Simulation summary

Task: estimate the r²SCAN result for the (100) surface of tetragonal Fe8Ba6S15 in I4/m, tetragonal (top layer half a plane of Ba, then 2 S).
Answer: mean of the two principal surface stresses (tension positive) -0.2 N/m

Task: estimate the r2SCAN+rVV10 result for the (101) surface of monoclinic Sb4As2Se3 in C2/m, monoclinic (top layer Sb4As2Se3, then Sb4As2Se3).
Answer: As surface-atom displacement along the outward normal, referenced to the slab center -0.17 angstrom

Q: What does r²SCAN give for the (10-11) surface of Y10NiAl3 in P63/mmc (ending in Y over 2 Al)?
A: The work function Φ is 3.2 eV.

Task: estimate the r2SCAN with HSE06 band edges result for Nd incorporated on the Ti sublattice in monoclinic TiSi2O6 in C2/c, monoclinic (remark: further charges may be stable).
Answer: emission FWHM at room temperature for electron capture in charge state 0 0.75 eV